{"compound": "interstitial H in amorphous InGaZnO4 of low density (5.53 g/cm³)", "system": "charge -1, with H bonded to Zn at 1.61 Å, Zn at 1.71 Å, and 2.34 Å from the nearest O", "method": "r2SCAN", "remark": "a learned potential made the glass; this method's wavenumbers just missed their lab check", "highest harmonic wavenumber of H [cm-1]": 1746, "Bader charge of H [e]": -0.41}
{"compound": "interstitial H in amorphous In-Ga-Zn-O with an In:Ga:Zn atomic ratio of 3:1:1", "system": "defect charge -1, H bridging two In at 1.86 and 2.12 Å, H to nearest O 2.46 Å", "method": "r2SCAN", "remark": "a learned potential made the glass; this method's wavenumbers just missed their lab check", "highest harmonic wavenumber of H [cm-1]": 1330, "Bader charge of H [e]": -0.44}
{"compound": "an O vacancy holding one H in amorphous In-Ga oxide (In:Ga = 1:1)", "system": "charge +1, with H bonded to Ga at 1.66 Å, In at 1.96 Å, and 2.58 Å from the nearest O", "method": "r2SCAN", "remark": "a learned potential made the glass; this method's wavenumbers just missed their lab check", "highest harmonic wavenumber of H [cm-1]": 1609, "Bader charge of H [e]": -0.47}
{"compound": "V_O+H complex in a-InSnO with In:Sn = 9:1", "system": "defect charge +1, H bridging two In at 1.94 and 1.96 Å, H to nearest O 2.61 Å", "method": "r2SCAN", "remark": "a learned potential made the glass; this method's wavenumbers just missed their lab check", "highest harmonic wavenumber of H [cm-1]": 1415, "Bader charge of H [e]": -0.50}
{"compound": "hydrogen interstitial defect in a-Ga-Zn-O, Ga/Zn = 1/1", "system": "defect charge -1, H bridging two Zn at 1.55 and 2.20 Å, H to nearest O 2.52 Å", "method": "r2SCAN", "remark": "a learned potential made the glass; this method's wavenumbers just missed their lab check", "highest harmonic wavenumber of H [cm-1]": 1786, "Bader charge of H [e]": -0.40}
{"compound": "amorphous Ga2O3 containing an H_i defect", "system": "defect charge -1, H bridging two Ga at 1.57 and 1.85 Å, H to nearest O 2.28 Å", "method": "r2SCAN", "remark": "a learned potential made the glass; this method's wavenumbers just missed their lab check", "highest harmonic wavenumber of H [cm-1]": 1943, "Bader charge of H [e]": -0.44}
{"compound": "an O vacancy holding one H in amorphous Ga-Zn oxide (Ga:Zn = 2:1)", "system": "charge -1, with H bonded to Ga at 1.72 Å, Ga at 1.73 Å, and 2.73 Å from the nearest O", "method": "r2SCAN", "remark": "a learned potential made the glass; this method's wavenumbers just missed their lab check", "highest harmonic wavenumber of H [cm-1]": 1526, "Bader charge of H [e]": -0.46}
{"compound": "V_O+H complex in a-InZnO with In:Zn = 2:1", "system": "H attached to both In (1.86 Å) and Zn (2.14 Å), 2.62 Å from the closest O, charge state q = +1", "method": "r2SCAN", "remark": "a learned potential made the glass; this method's wavenumbers just missed their lab check", "highest harmonic wavenumber of H [cm-1]": 1276, "Bader charge of H [e]": -0.46}
{"compound": "interstitial H in amorphous In-Ga-Zn-O with an In:Ga:Zn atomic ratio of 1:3:6", "system": "defect charge -1, H bridging two Zn at 1.64 and 1.70 Å, H to nearest O 2.42 Å", "method": "r2SCAN", "remark": "a learned potential made the glass; this method's wavenumbers just missed their lab check", "highest harmonic wavenumber of H [cm-1]": 1459, "Bader charge of H [e]": -0.41}
{"compound": "V_O+H complex in a-GaZnO with Ga:Zn = 1:5", "system": "defect charge +1, H lying 2.81 Å from the closest O and bound to Ga at 1.67 Å and to Zn at 1.93 and 2.12 Å", "method": "r2SCAN", "remark": "a learned potential made the glass; this method's wavenumbers just missed their lab check", "highest harmonic wavenumber of H [cm-1]": 1498, "Bader charge of H [e]": -0.48}
{"compound": "hydrogen interstitial defect in a-In-Zn-O, In/Zn = 1/1", "system": "defect charge -1, H bridging two Zn at 1.64 and 1.65 Å, H to nearest O 2.45 Å", "method": "r2SCAN", "remark": "a learned potential made the glass; this method's wavenumbers just missed their lab check", "highest harmonic wavenumber of H [cm-1]": 1591, "Bader charge of H [e]": -0.39}
{"compound": "hydrogen interstitial defect in a-Ga-Zn-O, Ga/Zn = 5/1", "system": "H attached to both Ga (1.58 Å) and Zn (1.85 Å), 2.45 Å from the closest O, charge state q = -1", "method": "r2SCAN", "remark": "a learned potential made the glass; this method's wavenumbers just missed their lab check", "highest harmonic wavenumber of H [cm-1]": 1878, "Bader charge of H [e]": -0.42}
{"compound": "hydrogen interstitial defect in a-In-Zn-O, In/Zn = 5/1", "system": "defect charge -1, H bridging two In at 1.82 and 1.90 Å, H to nearest O 2.50 Å", "method": "r2SCAN", "remark": "a learned potential made the glass; this method's wavenumbers just missed their lab check", "highest harmonic wavenumber of H [cm-1]": 1666, "Bader charge of H [e]": -0.44}
{"compound": "interstitial H in amorphous In-Ga-Zn-O with an In:Ga:Zn atomic ratio of 3:2:1", "system": "Ga-bound H in charge state -1, bond length 1.56 Å, min. H···O separation 2.43 Å", "method": "r2SCAN", "remark": "a learned potential made the glass; this method's wavenumbers just missed their lab check", "highest harmonic wavenumber of H [cm-1]": 1856, "Bader charge of H [e]": -0.43}
{"compound": "an O vacancy holding one H in amorphous In-Sn-Zn oxide (In:Sn:Zn = 3:1:2)", "system": "charge -1, with H bonded to In at 1.85 Å, In at 2.06 Å, and 2.69 Å from the nearest O", "method": "r2SCAN", "remark": "a learned potential made the glass; this method's wavenumbers just missed their lab check", "highest harmonic wavenumber of H [cm-1]": 1387, "Bader charge of H [e]": -0.46}
{"compound": "V_O+H complex in a-InGaO with In:Ga = 1:5", "system": "defect charge -1, H bridging two Ga at 1.54 and 2.02 Å, H to nearest O 2.39 Å", "method": "r2SCAN", "remark": "a learned potential made the glass; this method's wavenumbers just missed their lab check", "highest harmonic wavenumber of H [cm-1]": 1984, "Bader charge of H [e]": -0.44}